First-principles data

Co single atom on freestanding graphene with a one-hexagon pore whose 6 edge atoms are singly passivated by F | rev-vdW-DF2 on r2SCAN+rVV10 geometries (remark: the same calculation in r2SCAN+rVV10 missed its lab check) | transition-state energy for penetration relative to the free atom -0.39 eV | energy change from an adatom on the pristine sheet to the transition state for crossing the sheet 0.39 eV
single Zr adatom on a free-standing pristine 1H-MoSe2 monolayer | HSE06+rVV10 on r2SCAN+rVV10 geometries (remark: the same calculation in r2SCAN+rVV10 missed its lab check) | transition-state energy for penetration relative to the free atom -2.59 eV
one Bi atom on free-standing monolayer h-BN with a single B vacancy | rev-vdW-DF2 on r2SCAN+rVV10 geometries (remark: the same calculation in r2SCAN+rVV10 missed its lab check; the saddle is unconfirmed) | transition-state energy for penetration relative to the free atom -0.89 eV | energy change from an adatom on the pristine sheet to the transition state for crossing the sheet -0.72 eV
one Au atom on a free-standing 1H-WS2 monolayer with an S tetravacancy, two adjacent sites vacant in both the top and bottom faces | RPBE on r2SCAN+rVV10 geometries (remark: the same calculation in r2SCAN+rVV10 missed its lab check) | transition-state energy for penetration relative to the free atom 1.42 eV | energy change from an adatom on the pristine sheet to the transition state for crossing the sheet 1.67 eV
one Cr atom on free-standing pristine monolayer InSe | HSE06+rVV10 on r2SCAN+rVV10 geometries (remark: the same calculation in r2SCAN+rVV10 missed its lab check; the top is a crossing of two electronic states) | transition-state energy for penetration relative to the free atom -0.56 eV
one Ru atom on free-standing monolayer GaS with one S vacancy in the upper face | r2SCAN+rVV10 (remark: this method missed its lab check; the highest hop lies on one face, not in the crossing) | transition-state energy for penetration relative to the free atom -1.59 eV | saddle-point energy for Ru permeation through the sheet, relative to bulk Ru 5.08 eV | energy change from an adatom on the pristine sheet to the transition state for crossing the sheet -0.09 eV
single Ag atom on freestanding pristine monolayer 1T-HfS2 | HSE06+rVV10 on r2SCAN+rVV10 geometries (remark: the same calculation in r2SCAN+rVV10 missed its lab check; may not be converged) | transition-state energy for penetration relative to the free atom 2.21 eV
Nb single atom on freestanding graphene with a one-hexagon pore whose 6 edge atoms are singly passivated by F | HSE06+rVV10 on r2SCAN+rVV10 geometries (remark: the same calculation in r2SCAN+rVV10 missed its lab check) | transition-state energy for penetration relative to the free atom -0.94 eV | energy change from an adatom on the pristine sheet to the transition state for crossing the sheet 0.26 eV
single Ti atom on free-standing monolayer 1H-MoS2 with one S of the top layer substituted by O | rev-vdW-DF2 on r2SCAN+rVV10 geometries (remark: the same calculation in r2SCAN+rVV10 missed its lab check) | transition-state energy for penetration relative to the free atom -1.11 eV | energy change from an adatom on the pristine sheet to the transition state for crossing the sheet 1.61 eV
Bi single atom on freestanding graphene with a one-hexagon pore whose 6 edge atoms are singly passivated by F | HSE06+rVV10 on r2SCAN+rVV10 geometries (remark: the same calculation in r2SCAN+rVV10 missed its lab check; the highest hop lies on one face, not in the crossing) | transition-state energy for penetration relative to the free atom 1.45 eV | energy change from an adatom on the pristine sheet to the transition state for crossing the sheet 1.65 eV
one Ti atom on free-standing pristine monolayer 1H-MoSe2 | r2SCAN+rVV10 (remark: this method missed its lab check) | transition-state energy for penetration relative to the free atom -1.18 eV | saddle-point energy for Ti permeation through the sheet, relative to bulk Ti 3.70 eV
one Cr atom on free-standing graphene with a single C vacancy whose 3 rim atoms are replaced by N | rev-vdW-DF2 on r2SCAN+rVV10 geometries (remark: the same calculation in r2SCAN+rVV10 missed its lab check; the saddle is unconfirmed) | transition-state energy for penetration relative to the free atom -2.15 eV | energy change from an adatom on the pristine sheet to the transition state for crossing the sheet -1.74 eV
single Ti atom on freestanding 1T-TiS2 monolayer with one S vacancy in the top S layer | r2SCAN+rVV10 (remark: this method missed its lab check) | transition-state energy for penetration relative to the free atom -3.52 eV | saddle-point energy for Ti permeation through the sheet, relative to bulk Ti 1.36 eV | energy change from an adatom on the pristine sheet to the transition state for crossing the sheet 1.93 eV
single Hf atom on freestanding 1T-ZrS2 monolayer with one S vacancy in the top S layer | RPBE on r2SCAN+rVV10 geometries (remark: the same calculation in r2SCAN+rVV10 missed its lab check; may not be converged) | transition-state energy for penetration relative to the free atom -3.36 eV | energy change from an adatom on the pristine sheet to the transition state for crossing the sheet 1.61 eV
isolated Ir atom on suspended single-layer h-BN containing a hexavacancy whose 6 edge atoms are each passivated by one H | rev-vdW-DF2 on r2SCAN+rVV10 geometries (remark: the same calculation in r2SCAN+rVV10 missed its lab check; the top is a crossing of two electronic states) | transition-state energy for penetration relative to the free atom -1.56 eV | energy change from an adatom on the pristine sheet to the transition state for crossing the sheet -0.57 eV
single S atom on a pristine freestanding hexagonal SiO2 bilayer | rev-vdW-DF2 on r2SCAN+rVV10 geometries (remark: r2SCAN+rVV10 missed the one such barrier measured; partly strain, at r2SCAN+rVV10's lattice constant) | transition-state energy for permeation relative to the free atom 0.38 eV
single Mo atom on free-standing monolayer 1H-WS2 with a V_WS3 vacancy complex (one W and three neighbouring S, cut from the upper face) | HSE06+rVV10 on r2SCAN+rVV10 geometries (remark: the same calculation in r2SCAN+rVV10 missed its lab check; the top is a crossing of two electronic states) | transition-state energy for penetration relative to the free atom -6.57 eV | energy change from an adatom on the pristine sheet to the transition state for crossing the sheet -5.77 eV
lone bismuth atom on a free-standing one-layer InSe membrane with one missing Se atom in the top face | r2SCAN+rVV10 (remark: this method missed its lab check; the path crosses beside the opening; may not be converged) | transition-state energy for penetration relative to the free atom 0.82 eV | saddle-point energy for Bi permeation through the sheet, relative to bulk Bi 3.37 eV | energy change from an adatom on the pristine sheet to the transition state for crossing the sheet 1.10 eV
Al single atom on freestanding graphene with a one-hexagon pore whose 6 edge atoms are singly passivated by F | RPBE on r2SCAN+rVV10 geometries (remark: the same calculation in r2SCAN+rVV10 missed its lab check) | transition-state energy for penetration relative to the free atom 0.03 eV | energy change from an adatom on the pristine sheet to the transition state for crossing the sheet 0.68 eV
single Nb adatom on a free-standing pristine 1H-WS2 monolayer | RPBE on r2SCAN+rVV10 geometries (remark: the same calculation in r2SCAN+rVV10 missed its lab check) | transition-state energy for penetration relative to the free atom 1.74 eV
isolated Ca atom on substrate-free 1H-MoS2 single layer with a same-side S vacancy pair on nearest-neighbour sites of the upper face | HSE06+rVV10 on r2SCAN+rVV10 geometries (remark: the same calculation in r2SCAN+rVV10 missed its lab check) | transition-state energy for penetration relative to the free atom 1.96 eV | energy change from an adatom on the pristine sheet to the transition state for crossing the sheet 3.51 eV
one K atom on free-standing graphene with a divacancy whose 4 rim atoms are replaced by N and O in turn | rev-vdW-DF2 on r2SCAN+rVV10 geometries (remark: the same calculation in r2SCAN+rVV10 missed its lab check; the top is a crossing of two electronic states) | transition-state energy for penetration relative to the free atom 1.44 eV | energy change from an adatom on the pristine sheet to the transition state for crossing the sheet 2.68 eV
single Mo adatom on a free-standing pristine 1H-WSe2 monolayer | rev-vdW-DF2 on r2SCAN+rVV10 geometries (remark: the same calculation in r2SCAN+rVV10 missed its lab check) | transition-state energy for penetration relative to the free atom -0.54 eV
single Ir atom on freestanding pristine monolayer 1T-PtSe2 | rev-vdW-DF2 on r2SCAN+rVV10 geometries (remark: the same calculation in r2SCAN+rVV10 missed its lab check; may not be converged) | transition-state energy for penetration relative to the free atom -3.34 eV
Mn adatom on a free-standing 1H-MoSe2 monolayer with a V_Se2 column vacancy (top and bottom Se of the same column missing) | rev-vdW-DF2 on r2SCAN+rVV10 geometries (remark: the same calculation in r2SCAN+rVV10 missed its lab check; the top is a crossing of two electronic states) | transition-state energy for penetration relative to the free atom -1.16 eV | energy change from an adatom on the pristine sheet to the transition state for crossing the sheet -0.54 eV
one Cu atom on free-standing pristine monolayer InSe | rev-vdW-DF2 on r2SCAN+rVV10 geometries (remark: the same calculation in r2SCAN+rVV10 missed its lab check; may not be converged) | transition-state energy for penetration relative to the free atom -1.13 eV
one Fe atom on a free-standing graphene monolayer with a divacancy and 4 substitutional O at its rim | r2SCAN+rVV10 (remark: this method missed its lab check; a lower path may be missing) | transition-state energy for penetration relative to the free atom -0.41 eV | saddle-point energy for Fe permeation through the sheet, relative to bulk Fe 4.48 eV | energy change from an adatom on the pristine sheet to the transition state for crossing the sheet 0.26 eV
one Re adatom on free-standing monolayer 1H-MoS2 with a 21.8° pentagon-heptagon tilt boundary containing Mo-Mo bonds | r2SCAN+rVV10 (remark: this method missed its lab check; the saddle is unconfirmed; a second code binds it more weakly) | transition-state energy for penetration relative to the free atom -5.42 eV
single Zr adatom on a free-standing pristine 1H-MoS2 monolayer | rev-vdW-DF2 on r2SCAN+rVV10 geometries (remark: the same calculation in r2SCAN+rVV10 missed its lab check) | transition-state energy for penetration relative to the free atom -0.72 eV
one Cu atom on a perfect GaS monolayer without a substrate | HSE06+rVV10 on r2SCAN+rVV10 geometries (remark: the same calculation in r2SCAN+rVV10 missed its lab check; may not be converged) | transition-state energy for penetration relative to the free atom -0.13 eV
one K atom on free-standing monolayer GaSe with one Se vacancy in the upper face | HSE06+rVV10 on r2SCAN+rVV10 geometries (remark: the same calculation in r2SCAN+rVV10 missed its lab check; may not be converged) | transition-state energy for penetration relative to the free atom 1.34 eV | energy change from an adatom on the pristine sheet to the transition state for crossing the sheet 2.36 eV
Ca adatom on a free-standing 1H-TaS2 monolayer with a V_S2 column vacancy (top and bottom S of the same column missing) | r2SCAN+rVV10 on rev-vdW-DF2 geometries (remark: this method missed its lab check; noisy, as this method makes the sheet falsely magnetic) | transition-state energy for penetration relative to the free atom -1.57 eV | energy change from an adatom on the pristine sheet to the transition state for crossing the sheet 3.42 eV